When a freestanding (111) thin film (t = 0.76 nm) of Co1 Si1 (P213) (12 atomic layers, unlike faces with the top one Co-terminated and cut 0.71 Å above the next Si layer, 300 K, current along [1-21]) is calculated with PBEsol on rescaled r2SCAN geometries (remark: not checked against measurements; functionals differ widely on its moments), the ballistic conductance per unit width at E − EF = -0.2 eV is 3.03 G₀/nm, the ballistic conductance per unit width at E − EF = -0.1 eV is 2.94 G₀/nm, the ballistic conductance per unit width at E − EF = +0.1 eV is 2.38 G₀/nm and the ballistic conductance per unit width at E − EF = +0.2 eV is 2.31 G₀/nm.